DFT results

formula, space group, case, method, remark, result
Ta5NbC4, P4/m, at 6 GPa, LDA, -, average DOS within approximately ±0.2 eV of the Fermi level 0.415 states/eV per atom
RbCrS2, R3m, -, LDA, -, directionally averaged hole effective mass (harmonic mean) 1.574 mₑ; maximum local spin moment 2.838 μB
InFeB2O6, R-3, -, HSE06, not the ground state, frequency of the lowest Γ-point optical mode (negative values denote imaginary frequencies) 181.1 1/cm
SrSnF6, R-3m, -, PBEsol, -, theoretical minimum vertical band gap 4.766 eV
Co2NiGe2, R3m, +1.6% uniaxial strain along [11-20], HSE06, -, theoretical band gap Eg 0.00 eV
InAl2P2As, I-4m2, "-4.5% biaxial strain in the (110) plane, other dimensions held", PBEsol, -, strain energy Es 53.60 meV per atom; mean in-plane stress (negative in compression) -9.129 GPa
Sc2PN, R-3m, -, HSE06, -, ΔHf -1.69 eV per atom
GaAl2BP4, R3m, -2.4% biaxial strain in the (0001) plane, r2SCAN, without LO-TO splitting, highest-frequency Γ mode without LO–TO splitting 726 1/cm
Cu2HgSnS4, I-42m, +0.75% biaxial strain in the (001) plane, r2SCAN, -, V/N 21.4 Å^3/atom
In2Al2As3Sb, Cm, -, PBEsol, -, theoretical minimum vertical band gap 0.291 eV
MgGa2PbN4, I-42m, -, PBEsol, -, θD^el 452.0 K
NiCuSn4, P4/mmm, +3.6% shear strain between [110] and [001], r2SCAN, without LO-TO splitting, highest-frequency Γ mode without LO–TO splitting 173 1/cm